At the r2SCAN+rVV10 level, the band of the O-H stretch of weakly hydrogen-bonded OH bonded to Hf (one mode per cell) at the reacting site after the step O-Hf(C5H5)(NMe2)(OH)* + H2O → O-Hf(C5H5)(OH)2* + HNMe2 (earlier: HfCp(NMe2)3 binds at O-H and loses NMe2 as HNMe2, then H2O replaces the grafted group's NMe2 with OH, releasing HNMe2) on (101)-oriented alpha-cristobalite SiO<sub>2</sub> with 4.9 Q3 Si-OH surface sites per nm² (cell area 1.6 nm²) (remark: the product may have lower forms) shows an avg. bond length (stretching bonds) of 0.968 angstrom, a bond-projected interatomic force constant in Cartesian coordinates of 47.1 eV/Å² and a H···O hydrogen bond distance of 2.26 angstrom.